First-principles data

When an In atom (neighbours O at 2.06, 2.10, 2.11, 2.14 and 2.24 Å; nearest metal Ga at 2.98 Å; 6.04 Å from the defect) at an O vacancy holding one H (charge 0; as H on metal; the missing O was bonded to 2 In, 1 Ga and 1 Zn; nearest metals Ga at 1.9 Å, In at 2.4 Å, Zn at 2.5 Å, In at 2.6 Å and In at 3.6 Å) in amorphous phase of In-Ga-Zn-O with 3:2:1 cation stoichiometry is calculated with HSE06 on r2SCAN geometries (remark: a learned potential made the glass; it may ionize in a larger cell; this form is never the stable one in HSE06), the s-projected atomic spin population (PAW sphere) is 0.002 electrons, the atomic p spin population (PAW sphere) is 0.000 electrons and the d component of the site-projected spin magnetisation (PAW sphere) is 0.000 electrons. We ran r2SCAN + Kubo-Greenwood on PBEsol geometries on randomly placed interstitial O atoms in TaSi2 (P6222) (5.8 per 100 lattice sites, atoms at rest, averaged over directions) (remark: not checked against measurements; the interstitials may not be on their most stable site; another site could change it twofold or more) and found that its ρ0 is 203 uOhm cm and its ρ_res/c (c = defect concentration) is 35 μΩ cm per % of sites. When the gas-phase dissociation TaF5(OMe2)⁺ (in loosely held pieces) → TaF5⁺ + Me2O is calculated with ωB97M-V//ωB97X-D3(BJ) (remark: not checked against measurements), the D(0 K) is 3.96 eV. When a Mo atom (bonded to 6 C, and to Ni of the surface) of intact adsorbed Mo(CO)6 on clean (010)-oriented NiSi surface (Pnma convention, b shorter than a and c) (surface coverage 0.89 nm⁻²) is calculated with r2SCAN ΔSCF on r2SCAN+rVV10 geometries (remark: its lab check passed, but had no case like this; the thin slab distorts; the surface is metastable, as it has a lower form; its calibration, in a metal, may not carry over; at best metastable, as a reacted form is lower; a bond of the surface opens; less sure for a transition metal in a compound), the molybdenum 3d5/2 electron binding energy below the Fermi level after calibration against a single experimental peak is 228.10 eV. We ran HSE06 on Ta_{i} in monoclinic hafnium oxide (P21/c) (charge -2, spin 1/2, about C1 symmetry, nucleus: Hf with 7 O at 2.09 to 2.26 Å, 2.86 Å from the atom with the most spin) (remark: hardly checked against measurements for such a metal; this charge is never the stable one; the orbital term is left out, and may be large; the isotropic part lacks core polarization) and found that its ¹⁷⁷Hf principal hyperfine coupling constant (smallest in magnitude) is -11.6 MHz, its ¹⁷⁷Hf HFC principal value Aii (second largest in magnitude) is -12.4 MHz and its ¹⁷⁷Hf principal hyperfine coupling constant (largest in magnitude) is -17.9 MHz. When YNi4Si (Cmmm) (with lattice parameters ordered a < b) is calculated with r2SCAN (remark: not checked against measurements), the λep is 0.267, the a-axis transport EPC constant is 0.265, the transport e-ph coupling strength in the b direction, λtr,b is 0.279, the c-axis transport electron–phonon coupling constant is 0.258 and the ω_log is 20.8 meV. We ran binary-encounter-Bethe (BEB) theory on Hartree-Fock orbitals with an ωB97M-V threshold on gaseous Ni(CO)2(NMe3) (name: dicarbonyl(trimethylamine)nickel) (remark: not checked against measurements; its ionization threshold is unsure; Hartree-Fock's electronic state may differ from DFT's) and found that its total electron impact ionisation cross-section at 50 eV is 15.8 Å², its total electron impact ionisation cross-section at 70 eV is 17.7 Å², its total electron impact ionisation cross-section at 100 eV is 18.2 Å², its total electron impact ionisation cross-section at 200 eV is 15.8 Å², its total electron impact ionisation cross-section at 500 eV is 10.1 Å² and its total electron impact ionisation cross-section at 1000 eV is 6.38 Å². When the dissociation of gaseous CuCl(NH2) into CuCl and NH2 is calculated with PBE0-D3(BJ)//ωB97X-D3(BJ) (remark: not checked against measurements; the double hybrid and the other functionals disagree), the bond strength (BDE, 0 K) is 2.42 eV. We ran r2SCAN with a full core hole on an O atom (neighbours Zn at 1.95 Å (which has 4 O), In at 2.05 Å (5 O), In at 2.11 Å (6 O)) in a-InZnO (In:Zn = 1:1) (quenched structure 1, no defects, broadening of 1 eV, energy axis shifted so the ZnO peak matches experiment) (remark: not checked against measurements; a learned potential made the glass) and found that its maximum cross-section σ_max of the 1st of 3 O K-edge absorption peaks is 0.93 Mb, its cross section at the 2nd of 3 maxima in the O K-edge NEXAFS is 0.78 Mb and its O K-edge XANES intensity at the top of peak 3 of 3 (as a cross section) is 0.50 Mb. We ran B2GP-PLYP-D3(BJ)//ωB97X-D3(BJ) on e + VI3 → I + VI2+ + 2e (dissociative ionization, gas phase) (remark: not checked against measurements; includes a large, rough spin-orbit shift; an electronic state is unsure; spin-contaminated) and found that its minimum energy thermochemically required for the reaction at 0 K is 10.85 eV. When SrZn2Ge2 (I4/mmm) (r²SCAN geometry) is calculated with r2SCAN + Boltzmann transport with a constant mean free path (remark: this method missed its lab check; the bands' parts of the mean Hall coefficient nearly cancel, so unequal scattering could change even its sign), the effective carrier density derived from the magnitude of the averaged Hall coefficient at 295 K is 1.57 ×10²² cm⁻³ and the μH(295 K) per nm of mean free path is 1.32 cm2/V·s. When technetium incorporated on the gallium sublattice in β-Ga2O3 (C2/m, monoclinic) (on the Ga site with 4 O neighbours at a mean 1.84 Å, net spin 1 μB at charge +3 and 2 μB at charge +2, in a metastable form at charge +2) is calculated with DD-r2SCAN (remark: such barriers missed their lab check, and real ones can be far lower), the classical barrier for electron capture at charge state +3 (configuration-coordinate diagram) is 1.67 eV and the Marcus barrier for electron capture in charge state +3 is 1.82 eV. When Mg_{Si} in diamond cubic silicon (Fd-3m) (μ_tot(q = +1) = 3 μB, μ_tot(q = 0) = 2 μB) is calculated with DD-r2SCAN (remark: the spin is unsure; such values missed their lab check), the E(q = +1, Req of q = 0) − E(q = +1, Req of q = +1) is 0.12 eV, the mean number of phonons emitted (Huang–Rhys factor) on relaxing in charge state +1 from the charge 0 geometry is 4.8, the effective phonon frequency ħΩ for charge state +1 in the +1/0 configuration coordinate diagram is 25 meV, the E(q = 0, Req of q = +1) − E(q = 0, Req of q = 0) is 0.13 eV, the mean number of phonons emitted (Huang–Rhys factor) on relaxing in charge state 0 from the charge +1 geometry is 4.8 and the effective phonon frequency ħΩ for charge state 0 in the +1/0 configuration coordinate diagram is 27 meV. When an In atom (bonded to 6 O; 3.87 Å from the defect) at an O vacancy holding one H (charge +1; as H on metal; the missing O was bonded to 1 In, 1 Ga and 2 Zn; nearest metals Zn at 1.8 Å, Zn at 2.1 Å, In at 2.5 Å, Ga at 2.9 Å and Zn at 3.4 Å) in amorphous phase of In-Ga-Zn-O with 4:2:3 cation stoichiometry is calculated with r2SCAN (remark: not checked against measurements; a learned potential made the glass; without the cell's charged background, about 0.2 eV higher per unit of positive charge; with the core hole its sign may differ), the initial-state In 1s core-level binding energy shift relative to the In average in the defect-free film is 0.05 eV and the initial-state In 1s core-level binding energy shift relative to the same atom in the defect-free structure is 0.25 eV. We ran HSE06 on FeSi-type ZrSb (r²SCAN geometry) and found that its G/A (ballistic) across (001) is 0.399 ×10¹⁵ S/m², its G/A (ballistic) across (110) is 0.389 ×10¹⁵ S/m² and its G/A (ballistic) across (111) is 0.403 ×10¹⁵ S/m². When wz-AlN:Ca,Ti with 8.33% Ca and 8.33% Ti as percentages of all cation sites ((0001) film, -2% epitaxial strain, one Al40Ca4Ti4N48 SQS supercell) is calculated with r2SCAN+rVV10 (remark: this method missed its lab check), the square of the thickness-mode electromechanical coupling factor kt is 4.4 %. When CH2CCHCH adspecies on the Si-terminated (011) surface of PtSi (cell axes b < a < c) is calculated with rev-vdW-DF2, the sum of net atomic Bader charges over the adsorbate is -1.30 e, the work function change upon adsorption at one adsorbate per 1.58 nm² is -0.39 eV and the highest harmonic vibrational frequency of the adsorbate is 3104 cm^-1. We ran optB88-vdW//r2SCAN+rVV10 on the reaction O-H* + Ru(C6H6)(chd) → O-Ru(C6H6)(chd·H)* (Ru(C6H6)(chd) = (benzene)(1,3-cyclohexadiene)ruthenium) at a full inhibitor layer of (dimethylamino)trimethylsilane (bound by SiMe3(NMe2) + H* → SiC3H9* + C2H7N; 0.7 per nm²) on methylated amorphous SiO2 (a model of SiOCH), with 2.8 Si-CH3 and 1.4 OH per nm² (1.45 nm² cell) (remark: not checked against measurements; one patch of a glass that a learned potential made; the slab may have a lower form) and found that its ΔETS (vs. separated reactants) is 0.73 eV, its activation energy Ea referenced to the adsorbed state is 1.56 eV, its TS energy on the inhibited surface relative to that on the uninhibited surface, each at its best site is 0.76 eV and its ΔEr for forming the adsorbed products from the non-interacting reactants is -0.39 eV. When AlH(CH3)2Cl adsorbed on the Al/Ni-terminated NiAl(110) surface is calculated with RPBE//rev-vdW-DF2 (remark: the same calculation in rev-vdW-DF2 missed its lab check; some starts fell apart, so it may be short-lived), the formation energy referenced to solid Al and gas-phase CH4, HCl and H2 is 0.31 eV. When the reaction RuO4 → RuO3* + O* at a full inhibitor layer of butylphosphonic acid (bound by BuPO3H2 → PC4H10O3* + ½ H2; 5.7 per nm²) on clean (0001) facet of Ru (1.57 nm² periodic slab, gas held at 10 Pa) is calculated with transition-state theory on r2SCAN+rVV10 (remark: not checked against measurements; each molecule is taken to wait as the bound ion; from a constrained structure, not a true saddle; includes a rearrangement of the surface; other bonds change too; the adsorbed precursor is ionized, so this holds only at about one per cell; the inhibitors move aside, over an unknown barrier; the reference layer relaxed to a lower form; the top may be a constrained point on the way into the layer; with estimated vibrations), the log10 of the net rate per site in s⁻¹ at 150 °C, ignoring competing reactions is -13.2, the log10 of the net rate per site in s⁻¹ at 250 °C, ignoring competing reactions is -9.6 and the log10 of the net rate per site in s⁻¹ at 350 °C, ignoring competing reactions is -7.9. When Ir(CO)4* dissociation into Ir(CO)3* and CO* on Ir(111) is calculated with rev-vdW-DF2, the Ir–O distance in the transition state, breaking bond is 2.77 Å, the absolute value of the transition-state imaginary frequency, frozen slab is 109 cm^-1, the q_ads(TS), net Bader charge is -0.45 e and the E_ZPE(TS) − E_ZPE(IS) is -0.02 eV. We ran r2SCAN-D4//ωB97X-D3(BJ) on gaseous RhMe2 (name: dimethylrhodium) (remark: not checked against measurements; a ground state's spin is unsure) and found that its AIE is 7.83 eV. When As_{Al} in wurtzite aluminum nitride (q = +2, without phonon-carrier scattering, orientational average) is calculated with HSE06 (partly with r2SCAN force constants) + T-matrix and Boltzmann transport (remark: the same calculation in r2SCAN missed its lab check on dopants that give free carriers; the defect's scattering is probably a little low), the lattice thermal conductivity κL (300 K, 1e17 defects/cm³) is 340 W m⁻¹ K⁻¹, the kL (300 K, defect conc. 1e18 cm⁻³) is 336 W m⁻¹ K⁻¹, the lattice thermal conductivity at 300 K for a defect concentration of 1 × 10¹⁹ cm⁻³ is 302 W m⁻¹ K⁻¹, the lattice thermal conductivity at 300 K for a defect concentration of 1 × 10²⁰ cm⁻³ is 180 W m⁻¹ K⁻¹ and the κL at 300 K with 1 × 10²¹ defects/cm³ is 64.6 W m⁻¹ K⁻¹. We ran r2SCAN+rVV10 with PBEsol's Born charges and ε∞ on rutile TiO2 with 2 Ti replaced by Al and 1 oxygen vacancy in a supercell of 16 formula units (single-domain epitaxial (110) film at 0 K, biaxial strain of +1%, fixed cell, most stable of the arrangements tested, Cm phase, ideal rutile frame with a ≤ b) (remark: this method missed its lab check; the rutile cell can't hold a distortion that may lower it; for one orientation of the dopants; the cell is polar, so this may be a frozen ferroelectric's response; undoped rutile TiO2 comes out much too soft) and found that its mean static relative permittivity is 135, its zero-frequency dielectric constant for E ⊥ film plane is 72.0, its static dielectric tensor component εaa is 92.4, its static κ along the b axis is 92.4 and its static dielectric tensor component εcc is 220. When interstitial O in amorphous In-Ga-Zn oxide (In:Ga:Zn = 1:1:4) (Fermi level at the conduction band minimum, against ½O2) is calculated with DD-PBE0 (remark: a learned potential made the glass; not checked against measurements, and a related check on crystals missed), the standard deviation of the defect formation energy across sites (q = 0) is 0.22 eV and the standard deviation of the defect formation energy across sites (q = -2) is 0.40 eV. When a Zn atom (with a share of the trapped electrons; neighbours O at 1.97, 2.02 and 2.07 Å; nearest metal Zn at 2.38 Å; 2.65 Å from the defect) at interstitial H (charge -1; as a hydroxyl; nearest metals Zn at 2.5 Å, Ga at 2.7 Å, Zn at 2.7 Å, In at 2.8 Å and Zn at 2.8 Å) in non-crystalline InGaZnO4 is calculated with LAK on r2SCAN geometries (remark: such values missed their lab check; a learned potential made the glass; metals trap two of the electrons, and in HSE06 such forms are almost never as stable as charge +1; includes a lasting rearrangement of the glass; the sign means little, as η is near 1), the nuclear quadrupole coupling constant C_Q of ⁶⁷Zn is 16.8 MHz and the electric field gradient asymmetry parameter is 0.98. We ran r2SCAN on a Ga atom (bonded to 6 O; 3.79 Å from the defect) at an O vacancy holding one H (charge -1; as H on metal; the missing O was bonded to 2 In and 1 Ga; nearest metals Ga at 1.8 Å, In at 2.2 Å, In at 2.2 Å, Ga at 3.4 Å and In at 3.5 Å) in amorphous In-Ga-Zn oxide (In:Ga:Zn = 2:3:1) (remark: not checked against measurements; a learned potential made the glass; it may ionize in a larger cell; metals trap two of the electrons, and in HSE06 such forms are almost never as stable as charge +1; includes a lasting rearrangement of the glass; without the cell's charged background, about 0.2 eV higher per unit of positive charge; with the core hole its sign may differ) and found that its initial-state Ga 1s core-level binding energy shift relative to the Ga average in the defect-free film is -0.20 eV and its initial-state Ga 1s core-level binding energy shift relative to the same atom in the defect-free structure is -0.01 eV. When Ge_{Al} in sapphire (alumina) (charge 0, spin 1/2, about C3 symmetry, nucleus: O with 3 Al at 1.85 to 1.97 Å and 1 Ge at 2.12 Å, 2.12 Å from the atom with the most spin, mean of 3 alike) is calculated with r2SCAN on HSE06 geometries (remark: this charge is never the stable one), the ¹⁷O quadrupolar coupling constant CQ is 2.25 MHz and the net spin within the atom's Voronoi cell is 0.060 electrons. When a 5-atom Mg cluster on bare cubic TaN(100), distorted (lowest form found, unreacted with the surface) is calculated with RPBE (remark: the same calculation in r2SCAN+rVV10 missed its lab check; a larger cell may hold a lower, longer shape; a soft, vacancy-free slab, unlike the real crystal), the Eb = [n E_adatom/slab − E_cluster/slab − (n − 1) E_slab]/n is 0.40 eV, the detachment energy of one atom to an isolated adatom is 0.56 eV, the energy per atom above the bulk-metal reference is 0.25 eV, the mean adsorption energy per atom relative to free atoms (positive = exothermic) is 1.08 eV and the E_3 + E_2 − EN (adsorbed clusters, N the total number of atoms) is 0.38 eV. We ran RPBE on Ag migration along the Σ5 (310)[001] symmetric tilt grain boundary in fcc Cu (remark: the same calculation in r2SCAN missed its lab check; may depend on the cell's width) and found that its silver interstitial or interstitialcy migration barrier in the [001] direction is 1.11 eV and its silver interstitial or interstitialcy migration barrier in the [1-30] direction is 1.17 eV. We ran r2SCAN+rVV10 on a (100) slab in vacuum with 10 cation layers cleaved from bulk α-PbO2-type SnO2 (space group Pbcn) (hkl relative to a 4.7 Å × 5.7 Å × 5.2 Å cell, unpassivated) (remark: not checked against measurements) and found that its surface stress σs parallel to the 5.23 Å side of the cell (+ tensile, − compressive) is -2.39 N/m, its surface stress τ transverse to the 5.23 Å unit-cell edge (τ > 0 tensile) is -0.91 N/m and its absolute value of the shear surface stress τxy with x parallel to the 5.23 Å lattice vector is 0.00 N/m. We ran r2SCAN on wz-AlN:Mg,Ge with 16.7% Mg and 16.7% Ge as percentages of all cation sites (σ = 0, single SQS configuration, Al32Mg8Ge8N48) (remark: the same calculation in r2SCAN+rVV10 missed its lab check) and found that its high-frequency relative permittivity ε∞ perpendicular to c is 4.43 and its ε∞ (E ∥ c) is 4.61.